Computed values

Crystal  Space group  System  Method  Remark  Result
ordered MoSe1.5Te0.5  R3m  neutral selenium vacancy (site 3 of 3), 24-atom supercell, referenced to the pure elements  HSE06  doubtful: it includes the strain energy of another functional's geometry  formation enthalpy 3.40 eV
HfMnCu4Ga2  P4/mmm  -  PET-OMat-S (machine-learned potential)  -  mean atomic volume 14.1 Å3/atom